Calculated properties

Formula & Space group & System & Functional & Calculated VBM–CBM gap [eV] \\
\hline
InGaAlP3 & P3m1, trigonal & - & HSE06 & 1.9 \\
CoCu & P6_3/mmc, hexagonal & uniaxially strained by +1.6% along [1-100] & GGA-PBE & 0.0 \\